crystal  system  method  remark  result
transition state of the gas-phase reaction CoCp2 + Si(NH2)4 → Co(NH2)Cp + Si(NH2)3(cyclo[CHCHCHCHCH])  doublet path; second reactant: a molecular model of an amino group; surface modeled: silicon nitride  ωB97X-D3(BJ)  another of the model's groups binds in the highest saddle, which may lie too low  Co···C separation in the bond undergoing cleavage 3.08 Å; Co–C Mayer BO (bond being broken) 0.06; Si···N separation in the bond undergoing cleavage 1.80 Å; Si–N Mayer BO (bond being broken) 0.92; interatomic distance R(Co-N) of the incipient bond 1.99 Å; Mayer bond order of the incipient Co···N bond 0.56
transition state of the gas-phase reaction CoCp(CO)2 + SiF(OSiH3)3 → CoF(CO)2 + Si(OSiH3)3(cyclo[CHCHCHCHCH])  singlet path, step 2 of 2; second reactant: a molecular model of a fluoride; surface modeled: silica  ωB97X-D3(BJ)  another of the model's groups binds in the highest saddle, which may lie too low  scissile Co–C bond distance 2.04 Å; Mayer bond order of the Co–C bond broken in the reaction 2.36; scissile Si–F bond distance 1.96 Å; Mayer bond order of the Si–F bond broken in the reaction 0.46; d(Co–F) for the bond formed by the reaction 2.00 Å; Co–F Mayer BO (bond made in the reaction) 0.38
the transition state of the gas-phase protolysis Co(EtCp)2 + HI → Co(EtCp)I + EtCpH  doublet path, step 2 of 2; EtCpH: 1-ethylcyclopentadiene  ωB97X-D3(BJ)  -  scissile Co–C bond distance 2.02 Å; Mayer bond order of the Co–C bond broken in the reaction 1.99; scissile H–I bond distance 2.68 Å; Mayer bond order of the H–I bond broken in the reaction 0.08; d(Co–I) for the bond formed by the reaction 3.80 Å; Co–I Mayer BO (bond made in the reaction) 0.16
gas-phase ligand exchange Co(tmeda)Cl2 + Zn(C2H5)2 → Co(tmeda)(C2H5)Cl + Zn(C2H5)Cl  tmeda: tetramethylethylenediamine  ωB97X-D3(BJ)  -  d(Co–C) of the new bond in the first product 2.00 Å; Mayer bond order of the first product's new cobalt–carbon bond 0.94; Hirshfeld charge q(Co) in the first product 0.23 e; new Zn–Cl bond length in the second product 2.11 Å; Mayer bond order of the new Zn-Cl bond in the second product 1.02; partial atomic charge of zinc in the second product (Hirshfeld method) 0.50 e